Crystal & Case & Method & Remark & Result \\
\hline
non-crystalline InGaZnO$_{4}$ & O atom (bonded to 2 In and 1 Zn; 3.80 Å from the defect) at interstitial H (charge +1; as a hydroxyl; nearest metals Ga at 2.3 Å, Ga at 2.4 Å, Zn at 2.6 Å, Zn at 2.6 Å and Ga at 2.9 Å) & LAK on r²SCAN geometries & such values missed their lab check; a learned potential made the glass & electric quadrupole coupling constant C_Q of the O-17 nucleus 3.12 MHz \\
a-In-Ga-O (cation ratio In:Ga = 3:1) & O atom (bonded to 4 In; 3.55 Å from the defect) at an O vacancy (charge +2; the missing O was bonded to 3 In; nearest metals In at 2.3 Å, In at 2.5 Å, In at 2.6 Å, In at 2.6 Å and Ga at 3.5 Å) & HSE06 on r²SCAN geometries & such values missed their lab check; a learned potential made the glass & electric quadrupole coupling constant C_Q of the O-17 nucleus 2.87 MHz \\
a-In–Ga–Zn–O with cation ratio In:Ga:Zn = 1:1:2 & O atom (bonded to 1 In, 1 Ga and 1 Zn at 1.85 to 2.13 Å), defect-free, quenched sample 3 & r²SCAN with semicore states & such values missed their lab check; a learned potential made the glass & electric quadrupole coupling constant C_Q of the O-17 nucleus 4.40 MHz \\
a-In–Ga–Zn–O with cation ratio In:Ga:Zn = 1:2:1 & O atom (bonded to 1 In, 2 Ga and 1 Zn at 1.91 to 2.28 Å), defect-free, quenched sample 1 & DFT-r2SCAN & such values missed their lab check; a learned potential made the glass & electric quadrupole coupling constant C_Q of the O-17 nucleus 2.20 MHz; EFG asymmetry parameter η 0.66 \\
non-crystalline In$_{2}$O$_{3}$ & O atom (bonded to 3 In; 3.72 Å from the defect) at an O vacancy (charge +2; the missing O was bonded to 3 In; nearest metals In at 2.5 Å, In at 2.9 Å, In at 3.2 Å, In at 3.6 Å and In at 3.8 Å) & HSE06 on r²SCAN geometries & such values missed their lab check; a learned potential made the glass; includes a lasting rearrangement of the glass & electric quadrupole coupling constant C_Q of the O-17 nucleus -4.90 MHz \\
amorphous Ga-Zn oxide (Ga:Zn = 5:1) & O atom (bonded to 3 Ga; 3.01 Å from the defect) at an O vacancy holding one H (charge -1; as H on metal; the missing O was bonded to 3 Ga; nearest metals Ga at 1.5 Å, Ga at 1.7 Å, Ga at 1.9 Å, Ga at 3.3 Å and Ga at 3.5 Å) & DFT-r2SCAN & such values missed their lab check; a learned potential made the glass; metals trap two of the electrons, and in HSE06 such forms are almost never as stable as charge +1 & electric quadrupole coupling constant C_Q of the O-17 nucleus 5.51 MHz; EFG asymmetry parameter η 0.48 \\
amorphous In-Ga-Zn oxide (In:Ga:Zn = 3:1:2) & O atom (bonded to 3 In and 1 Zn; 2.60 Å from the defect) at interstitial H (charge -1; as H on metal; nearest metals In at 1.7 Å, Zn at 2.4 Å, Zn at 2.4 Å, Zn at 2.5 Å and In at 2.8 Å) & DFT-r2SCAN & such values missed their lab check; a learned potential made the glass; usually not the lowest form at this charge & electric quadrupole coupling constant C_Q of the O-17 nucleus -1.28 MHz; EFG asymmetry parameter η 0.56 \\
a-In–Ga–Zn–O with cation ratio In:Ga:Zn = 2:1:2 & O atom (bonded to 2 In, 1 Ga and 1 Zn; 3.84 Å from the defect) at interstitial H (charge +1; as a hydroxyl; nearest metals Zn at 2.5 Å, Zn at 2.6 Å, In at 2.8 Å, Zn at 2.9 Å and Zn at 3.0 Å) & LAK on r²SCAN geometries & such values missed their lab check; a learned potential made the glass & electric quadrupole coupling constant C_Q of the O-17 nucleus -1.95 MHz \\
a-In-Ga-O (cation ratio In:Ga = 1:2) & O atom (bonded to 2 In and 1 Ga at 1.83 to 2.09 Å), defect-free, quenched sample 2 & LAK on r²SCAN geometries & such values missed their lab check; a learned potential made the glass & electric quadrupole coupling constant C_Q of the O-17 nucleus 4.01 MHz \\
amorphous In-Ga-Zn oxide (In:Ga:Zn = 2:1:1) & O atom (bonded to 4 In; 3.96 Å from the defect) at interstitial H (charge +1; as a hydroxyl; nearest metals Zn at 2.5 Å, In at 2.5 Å, In at 2.6 Å, Ga at 2.7 Å and In at 3.1 Å) & DFT-r2SCAN & such values missed their lab check; a learned potential made the glass & electric quadrupole coupling constant C_Q of the O-17 nucleus -1.78 MHz; EFG asymmetry parameter η 0.86 \\